Q: What does DFT-r2SCAN give for Al₂Pt₄MgLa [R3̄m]?
A: The colour CIELAB (L*) is 86, the colour CIELAB (a*) is -2, the colour CIELAB (b*) is 12 and the colour CIELAB (C*) is 12.